Calculations on the NaBr(110)/K$_2$PdCl$_4$(001) heterojunction, coincidence cell 2 with r²SCAN+rVV10 with HSE06 band edges yield a valence offset (film less substrate) of 0.0295 eV and a conduction offset (film less substrate) of 2.32 eV.

With r²SCAN+rVV10 with HSE06 band edges, we obtain for the NaBr(110)/Ca$_2$SnO$_4$(010) heterojunction a valence offset (film less substrate) of -0.337 eV and a conduction offset (film less substrate) of 0.526 eV.

Calculations on the Li$_2$O(111)/Ag$_2$SO$_4$(001) heterojunction with r²SCAN+rVV10 with HSE06 band edges yield a valence offset (film less substrate) of -0.350 eV and a conduction offset (film less substrate) of 3.15 eV.

Calculations on P42/mnm SnO2(101) on Cmc21 Si2N2O(100), fit 2 with r²SCAN+rVV10 with HSE06 band edges yield a valence offset (film less substrate) of -0.934 eV and a conduction offset (film less substrate) of -4.73 eV.

With r²SCAN+rVV10 with HSE06 band edges, we obtain for the SrF$_2$(110)/CuCrO$_2$(01$\bar{1}$2) heterojunction a valence offset (film less substrate) of -4.21 eV and a conduction offset (film less substrate) of 1.60 eV.

With r²SCAN+rVV10 with HSE06 band edges, we obtain for the tetragonal GeO$_2$(101)/InPO$_4$(010) heterojunction a valence offset (film less substrate) of -0.105 eV and a conduction offset (film less substrate) of -0.883 eV.

Calculations on I4/mmm CaO2(001) on I-42m Zr3GeO8(001) with r²SCAN+rVV10 with HSE06 band edges yield a valence offset (film less substrate) of 1.65 eV and a conduction offset (film less substrate) of 1.04 eV.

Calculations on the PdS(101)/CdTe(110) heterojunction with r²SCAN+rVV10 with HSE06 band edges yield a valence offset (film less substrate) of -0.468 eV and a conduction offset (film less substrate) of -0.878 eV.

Calculations on F-43m GaAs(110) on Pnma Bi2S3(100) with r²SCAN+rVV10 with HSE06 band edges yield a valence offset (film less substrate) of 1.55 eV and a conduction offset (film less substrate) of 1.23 eV.

Calculations on Fm-3m NaF(100) on Pnma YCuS2(100) with r²SCAN+rVV10 with HSE06 band edges yield a valence offset (film less substrate) of -4.39 eV and a conduction offset (film less substrate) of 1.80 eV.

Calculations on the Sr$_2$Ta$_2$O$_7$(010)/CuAlS$_2$(101) heterojunction with r²SCAN+rVV10 with HSE06 band edges yield a valence offset (film less substrate) of -2.35 eV and a conduction offset (film less substrate) of -1.13 eV.

With r²SCAN+rVV10 with HSE06 band edges, we obtain for Fm-3m LiF(100) on R-3m Ba3V2O8(01-15) a valence offset (film less substrate) of -2.35 eV and a conduction offset (film less substrate) of 4.16 eV.

With r²SCAN+rVV10 with HSE06 band edges, we obtain for Fm-3m NaCl(100) on Fddd Ag2SO4(011), fit 2 a valence offset (film less substrate) of -1.08 eV and a conduction offset (film less substrate) of 2.44 eV.

With r²SCAN+rVV10 with HSE06 band edges, we obtain for the NaI(100)/Ag$_2$SiS$_3$(001) heterojunction a valence offset (film less substrate) of -0.747 eV and a conduction offset (film less substrate) of 1.21 eV.

With r²SCAN+rVV10 with HSE06 band edges, we obtain for Fm-3m Li2S(111) on Cmcm Ta3N5(001) a valence offset (film less substrate) of -0.780 eV and a conduction offset (film less substrate) of 1.31 eV.

With r²SCAN+rVV10 with HSE06 band edges, we obtain for the Cu$_2$HgSiTe$_4$(001)/BeSe(110) heterojunction a valence offset (film less substrate) of 1.95 eV and a conduction offset (film less substrate) of -0.693 eV.

With r²SCAN+rVV10 with HSE06 band edges, we obtain for the HgCdTe$_2$(100) [zincblende (110)]/ZnSnAs$_2$(110) heterojunction a valence offset (film less substrate) of -0.357 eV and a conduction offset (film less substrate) of -0.568 eV.

Calculations on Fm-3m CeO2(111) on P63/mmc BN(0001), fit 2 with r²SCAN+rVV10 with HSE06 band edges yield a valence offset (film less substrate) of -1.29 eV and a conduction offset (film less substrate) of -3.33 eV.

Calculations on the KCl(100)/hexagonal MoTe$_2$(0001) heterojunction with r²SCAN+rVV10 with HSE06 band edges yield a valence offset (film less substrate) of -2.25 eV and a conduction offset (film less substrate) of 3.13 eV.

With r²SCAN+rVV10 with HSE06 band edges, we obtain for the CsCl(110)/RbAu(110) heterojunction a valence offset (film less substrate) of -3.88 eV and a conduction offset (film less substrate) of 2.53 eV.

Calculations on the KAlF$_4$(102)/ZnO(11$\bar{2}$0) heterojunction, coincidence cell 2 with r²SCAN+rVV10 with HSE06 band edges yield a valence offset (film less substrate) of -3.91 eV and a conduction offset (film less substrate) of 3.26 eV.

With r²SCAN+rVV10 with HSE06 band edges, we obtain for the CaF$_2$(110)/CdCN$_2$(11$\bar{2}$0) heterojunction a valence offset (film less substrate) of -4.12 eV and a conduction offset (film less substrate) of 1.78 eV.

With r²SCAN+rVV10 with HSE06 band edges, we obtain for the AlF$_3$(10$\bar{1}$4)/trigonal SiO$_2$(01$\bar{1}$1) heterojunction a valence offset (film less substrate) of -3.36 eV and a conduction offset (film less substrate) of -0.475 eV.

With r²SCAN+rVV10 with HSE06 band edges, we obtain for P-3m1 MgBr2(0001) on P21/m HfSe3(001) a valence offset (film less substrate) of -2.20 eV and a conduction offset (film less substrate) of 2.43 eV.

With r²SCAN+rVV10 with HSE06 band edges, we obtain for the LiCl(100)/CoAsS(010) heterojunction a valence offset (film less substrate) of -2.26 eV and a conduction offset (film less substrate) of 3.85 eV.

Calculations on the TiO$_2$(101) (I4$_1$/amd)/BaTe(100) heterojunction with r²SCAN+rVV10 with HSE06 band edges yield a valence offset (film less substrate) of -3.15 eV and a conduction offset (film less substrate) of -1.60 eV.

With r²SCAN+rVV10 with HSE06 band edges, we obtain for the KF(100)/Ba$_2$OTe(001) heterojunction a valence offset (film less substrate) of -4.29 eV and a conduction offset (film less substrate) of 1.70 eV.

With r²SCAN+rVV10 with HSE06 band edges, we obtain for the CaSnF$_6$(01$\bar{1}$2)/CaPdF$_6$(01$\bar{1}$2) heterojunction a valence offset (film less substrate) of -1.15 eV and a conduction offset (film less substrate) of 2.39 eV.

With r²SCAN+rVV10 with HSE06 band edges, we obtain for P42/nmc HfO2(101) on P63/mmc WS2(0001) a valence offset (film less substrate) of -2.63 eV and a conduction offset (film less substrate) of 2.17 eV.

With r²SCAN+rVV10 with HSE06 band edges, we obtain for the LaInO$_3$(100)/SrCuAs(10$\bar{1}$2) heterojunction a valence offset (film less substrate) of -3.74 eV and a conduction offset (film less substrate) of 0.0826 eV.

Calculations on F-43m ZnSe(110) on R-3m KErS2(10-14) with r²SCAN+rVV10 with HSE06 band edges (remark: 4f levels left out) yield a valence offset (film less substrate) of 0.368 eV and a conduction offset (film less substrate) of -0.490 eV.

Calculations on the MgAl$_2$O$_4$(110)/MnF$_2$(100) heterojunction with r²SCAN+rVV10 with HSE06 band edges yield a valence offset (film less substrate) of -0.770 eV and a conduction offset (film less substrate) of 1.68 eV.